At the r2SCAN level, the (0001) surface of α-B (R-3m) (ending in B over B and B) shows a work function Φ of 6.0 eV. Measurements on B (amorphous) find a work function of 4.45 eV.
At the r2SCAN level, the Ho3Ru2Ge3 (001) surface (Cmcm) (outermost layer Ho, subsurface Ru) shows a work function Φ of 3.1 eV.
At the r2SCAN level, the Zr2Au (101) surface (I4/mmm) (outermost layer Zr, subsurface Zr) shows a work function Φ of 3.6 eV.
According to r2SCAN, the LaRhP (101) surface (I41md) (outermost layer La, subsurface Rh) has a work function Φ of 2.4 eV.
At the r2SCAN level, the Ca2MnPt3 (0001) surface (R-3m) (outermost layer half a layer of Mn, subsurface Ca) shows a work function Φ of 2.7 eV.
According to r2SCAN, the Ni3Ir2 (0001) surface (R-3m) (outermost layer Ir, subsurface Ni and Ir) has a work function Φ of 5.6 eV.
At the r2SCAN level, the (101) surface of ZrNi2Si2 (I4/mmm) (ending in Ni over Si) shows a work function Φ of 5.0 eV.
At the r2SCAN level, the Mn7Pd9 (101) surface (I4/mmm) (outermost layer 2 Pd, subsurface 2 Mn) shows a work function Φ of 4.2 eV.
According to r2SCAN, the PdPb2 (110) surface (I4/mcm) (outermost layer half a layer of Pb, subsurface Pb) has a work function Φ of 3.9 eV.
According to r2SCAN, the Li4Ba (10-10) surface (P63/mmc) (outermost layer 2 Ba, subsurface 4 Li) has a work function Φ of 2.2 eV.
According to r2SCAN, the (10-11) surface of Y10Ge3Sb3 (P-62m) (ending in half a plane of Y over Ge) has a work function Φ of 3.1 eV.
At the r2SCAN level, the HfNiZn5 (100) surface (P4/mmm) (outermost layer HfNiZn2, subsurface 3 Zn) shows a work function Φ of 4.3 eV.